First-principles data

## AgBi2PtO6 (silver bismuth platinum oxide) [R3, No. 146]
r2SCAN meta-GGA results
CIE L*: 57
a* (CIELAB colour): -1
b*: -2
chroma in the CIE L*a*b* colour space: 2